Simulation summary

Task: estimate the optB88-vdW//rev-vdW-DF2 result for the reaction Rh(MeCp)(chd)* → Rh(cyclo[CH2CHCHCHCHCH])(MeCp)* + H* on Rh(111) precovered with 1.3 (MeCp) per nm² (1.57 nm² cell, chd: 1,3-cyclohexadiene) (remark: the same calculation in rev-vdW-DF2 missed its lab check on clean surfaces' barriers).
Answer: activation barrier relative to the adsorbed reactant 0.68 eV and transition-state energy relative to that on the clean surface, both referenced to the gas phase 0.18 eV

Q: What does RPBE//rev-vdW-DF2 give for the dissociation of adsorbed (CH3)2NNH2 into adsorbed CH3N(CH2)NH2 and H on CO-precovered Mo(110) (10.7 CO per nm²) (in-plane cell area 1.12 nm²) (remark: the barrier may be too high, as the path starts above the reactants' lowest state; further bonds break past the saddle; the reactant is unbound in this method, so this means little)?
A: The activation barrier relative to the adsorbed reactant is 0.65 eV.

Q: What does r²SCAN+rVV10//rev-vdW-DF2 give for the decomposition step of surface-bound cyclic CH2CH2CH2CH2CH2CH2CHCH to cyclic CH2CH2CH2CHCH2CH2CHCH plus adsorbed H on Ir(100) (remark: the same calculation in rev-vdW-DF2 missed its lab check)?
A: The activation barrier relative to the adsorbed reactant is 0.53 eV and the E_a,app (from the gas-phase reactant) is -1.86 eV.

Q: What does optB88-vdW//rev-vdW-DF2 give for the surface step Ru(acac)3* → Ru(acac)2* + acac* on a slab of Ru(0001) carrying 3.1 preadsorbed C2H5 per nm² (1.59 nm² cell, acac: acetylacetonate) (remark: the same calculation in rev-vdW-DF2 missed its lab check on clean surfaces' barriers; a lower path may have been missed; only an estimate, as no saddle converged)?
A: The activation barrier relative to the adsorbed reactant is 1.29 eV.